Within PBEsol, TaAl4 (I4/m) is found to have a DOS near EF (about ±0.2 eV) of 0.562 states/eV per atom, a Drude plasma energy ħω_p averaged over directions of 4.116 eV, a basal-plane Drude plasma energy ħω_p of 4.444 eV, an unscreened plasma frequency along c of 3.367 eV, a directionally averaged resistivity–mean free path product of 12.83 10⁻¹⁶ Ω m² and a ρλ figure of merit for basal-plane transport of 11.21 10⁻¹⁶ Ω m².